Simulation summary

| crystal | space group | method | G-modulus [GPa] | tensile modulus [GPa] |
|---|---|---|---|---|
| CaNi4B | P6/mmm | r2SCAN | 66 | 174 |
| KGeNbO5 | P-1 | r2SCAN | 47 | 114 |